Computed values

r2SCAN+rVV10 run on α-cristobalite SiO2(101) with 4.9 single silanols per nm², band of the symmetric C-H stretch of CH3 bonded to O (3 modes per cell) at the reacting site before the step O-Hf(OMe)3* + H2S → O-Hf(OMe)2(SH)* + MeOH (earlier: Hf(OMe)4 monomer binds at O-H and loses OMe as MeOH), 1.6 nm² cell (remark: such values missed their lab check in r2SCAN+rVV10) finished: position of the band's lowest-lying mode in the harmonic approximation = 2985 1/cm, highest harmonic frequency in the band = 2991 1/cm